First-principles data

[rSCAN] Rb2SBr4 (I4/mmm), +1.5% shear strain between [100] and [001] (remark: doubtful): harmonic average of the effective mass of holes over crystal directions = 7.358 m_e